Simulation summary

1. TaRh2Al(110) surface [P4/mmm], 4.1 Å film: HSE03 density of states within about 0.2 eV of the Fermi level 0.596 states/eV per atom
2. SrCaNb2O6 [I-42m]: HSE06 density of states within about 0.2 eV of the Fermi level 0.243 states/eV per atom